First-principles data

Formula	Space group	Theory	Result
Ba4InSn	C2/c	r2SCAN meta-GGA	Sn 5s orbital occupancy per atom 1.8; occupied Sn 5s band center relative to the Fermi level -6.46 eV; Sn 5p orbital occupancy per atom 4.3; occupied Sn 5p band center relative to the Fermi level -1.08 eV
C4H8ClCuOS	P21/c	r2SCAN+rVV10	Cu 3d orbital occupancy per atom 9.8; copper 3d band centre (filled states only, valence band top at zero) -1.12 eV; H 1s orbital occupancy per atom 0.6; hydrogen 1s band centre (filled states only, valence band top at zero) -6.02 eV; C 2p orbital occupancy per atom 2.8; carbon 2p band centre (filled states only, valence band top at zero) -6.24 eV
TlRuF5	C2/c	r2SCAN meta-GGA	F 2p orbital occupancy per atom 5.5; fluorine 2p band centre (filled states only, valence band top at zero) -4.71 eV
Hf2AsN	R3m	r2SCAN meta-GGA	Hf 5d orbital occupancy per atom 2.7; occupied Hf 5d band center relative to the Fermi level -3.70 eV; As 4s orbital occupancy per atom 1.5; occupied As 4s band center relative to the Fermi level -11.98 eV; As 4p orbital occupancy per atom 3.7; occupied As 4p band center relative to the Fermi level -3.78 eV
BiRh2Te3	P-3m1	r2SCAN+rVV10	Te 5s orbital occupancy per atom 1.8; occupied Te 5s band center relative to the Fermi level -11.52 eV; Te 5p orbital occupancy per atom 4.1; occupied Te 5p band center relative to the Fermi level -3.26 eV
Pd2PtGa	P4/mbm	r2SCAN meta-GGA	Pd 4d orbital occupancy per atom 9.3; occupied Pd 4d band center relative to the Fermi level -2.82 eV; Pt 5d orbital occupancy per atom 9.0; occupied Pt 5d band center relative to the Fermi level -2.91 eV; Ga 4s orbital occupancy per atom 1.2; occupied Ga 4s band center relative to the Fermi level -6.94 eV
C6H9Cl3N2O5Sn	P-1	r2SCAN+rVV10	Sn 5p orbital occupancy per atom 1.0; tin 5p band centre (filled states only, valence band top at zero) -4.63 eV; C 2p orbital occupancy per atom 2.5; carbon 2p band centre (filled states only, valence band top at zero) -5.24 eV; O 2p orbital occupancy per atom 4.7; oxygen 2p band centre (filled states only, valence band top at zero) -4.13 eV
Ca3USc2P6	C2/m	r2SCAN meta-GGA	U 6d orbital occupancy per atom 3.1; U 5f orbital occupancy per atom 2.7; uranium 5f band centre (filled states only, valence band top at zero) -0.64 eV; Sc 3d orbital occupancy per atom 1.7; P 3p orbital occupancy per atom 4.2; phosphorus 3p band centre (filled states only, valence band top at zero) -1.47 eV
HfZrGa	Fmmm	r2SCAN meta-GGA	Hf 5d orbital occupancy per atom 2.9; occupied Hf 5d band center relative to the Fermi level -1.20 eV; Zr 4d orbital occupancy per atom 3.1; occupied Zr 4d band center relative to the Fermi level -1.14 eV; Ga 4s orbital occupancy per atom 1.1; occupied Ga 4s band center relative to the Fermi level -6.47 eV
ScFe5Al7	Imm2	r2SCAN meta-GGA	Sc 3d orbital occupancy per atom 2.0; occupied Sc 3d band center relative to the Fermi level -1.93 eV; Fe 3d orbital occupancy per atom 6.9; occupied Fe 3d band center relative to the Fermi level -2.46 eV; Al 3p orbital occupancy per atom 2.4; occupied Al 3p band center relative to the Fermi level -3.73 eV
C8H10FNO4	C2	r2SCAN+rVV10	C 2p orbital occupancy per atom 2.5; carbon 2p band centre (filled states only, valence band top at zero) -4.77 eV; H 1s orbital occupancy per atom 0.6; hydrogen 1s band centre (filled states only, valence band top at zero) -5.88 eV; O 2p orbital occupancy per atom 4.7; oxygen 2p band centre (filled states only, valence band top at zero) -3.06 eV
Ta2Ir2InSb	I-42d	r2SCAN meta-GGA	Ta 5d orbital occupancy per atom 3.8; tantalum 5d band centre (filled states only, valence band top at zero) -2.32 eV; Ir 5d orbital occupancy per atom 8.0; iridium 5d band centre (filled states only, valence band top at zero) -3.24 eV; In 5s orbital occupancy per atom 1.2; indium 5s band centre (filled states only, valence band top at zero) -6.12 eV
La2AgAl3	Fmmm	r2SCAN meta-GGA	Al 3p orbital occupancy per atom 2.3; occupied Al 3p band center relative to the Fermi level -1.87 eV
YbCo(OH)2Cl2	Pm	r2SCAN+U+rVV10	Yb 5d orbital occupancy per atom 1.0; occupied Yb 5d band center relative to the Fermi level -6.17 eV; Yb 4f orbital occupancy per atom 13.4; occupied Yb 4f band center relative to the Fermi level -0.68 eV; Co 3d orbital occupancy per atom 7.4; occupied Co 3d band center relative to the Fermi level -3.84 eV
MoPdP2	P63/mmc	r2SCAN meta-GGA	Mo 4d orbital occupancy per atom 5.4; occupied Mo 4d band center relative to the Fermi level -3.60 eV; Pd 4d orbital occupancy per atom 9.1; occupied Pd 4d band center relative to the Fermi level -4.28 eV; P 3p orbital occupancy per atom 3.5; occupied P 3p band center relative to the Fermi level -4.71 eV
Na2AgBi	Cmcm	r2SCAN+rVV10	Ag 4d orbital occupancy per atom 9.9; silver 4d band centre (filled states only, valence band top at zero) -4.30 eV; Bi 6s orbital occupancy per atom 1.8; bismuth 6s band centre (filled states only, valence band top at zero) -10.32 eV; Bi 6p orbital occupancy per atom 4.4; bismuth 6p band centre (filled states only, valence band top at zero) -1.44 eV
LaAu6Al4	P-6m2	r2SCAN meta-GGA	La 5d orbital occupancy per atom 2.3; occupied La 5d band center relative to the Fermi level -2.53 eV; La 4f orbital occupancy per atom 0.2; occupied La 4f band center relative to the Fermi level -2.26 eV; Au 5d orbital occupancy per atom 9.6; occupied Au 5d band center relative to the Fermi level -5.29 eV
Cu3Al	Pm-3n	r2SCAN meta-GGA	Cu 3d orbital occupancy per atom 9.7; occupied Cu 3d band center relative to the Fermi level -3.25 eV; Al 3p orbital occupancy per atom 2.7; occupied Al 3p band center relative to the Fermi level -3.79 eV
Y3In2Ga2	C2/m	r2SCAN meta-GGA	Ga 4s orbital occupancy per atom 1.0; occupied Ga 4s band center relative to the Fermi level -6.99 eV; Ga 4p orbital occupancy per atom 2.4; occupied Ga 4p band center relative to the Fermi level -2.74 eV
La3Pt2P4	C2/m	r2SCAN meta-GGA	P 3p orbital occupancy per atom 3.5; occupied P 3p band center relative to the Fermi level -4.39 eV
SrMnN2	P21/c	r2SCAN meta-GGA	Mn 3d orbital occupancy per atom 5.2; manganese 3d band centre (filled states only, valence band top at zero) -3.72 eV; N 2p orbital occupancy per atom 4.3; nitrogen 2p band centre (filled states only, valence band top at zero) -4.06 eV
NaPdTeO6	P-31c	r2SCAN meta-GGA	Pd 4d orbital occupancy per atom 7.7; occupied Pd 4d band center relative to the Fermi level -4.06 eV; Te 5s orbital occupancy per atom 0.7; occupied Te 5s band center relative to the Fermi level -9.29 eV; Te 5p orbital occupancy per atom 1.2; occupied Te 5p band center relative to the Fermi level -5.19 eV
FrRu2O8	R-3m	r2SCAN meta-GGA	Ru 4d orbital occupancy per atom 5.1; occupied Ru 4d band center relative to the Fermi level -7.41 eV; O 2p orbital occupancy per atom 4.6; occupied O 2p band center relative to the Fermi level -4.41 eV
Ca3Au9Al2	Immm	r2SCAN meta-GGA	Au 5d orbital occupancy per atom 9.7; occupied Au 5d band center relative to the Fermi level -4.77 eV; Al 3p orbital occupancy per atom 2.5; occupied Al 3p band center relative to the Fermi level -3.89 eV